Simulation summary

Task: estimate the rev-vdW-DF2 result for Ti2Se2STe (space group No. 156) (remark: doubtful: it includes the strain energy of another functional's geometry).
Answer: formation energy per atom -1.0 eV atom⁻¹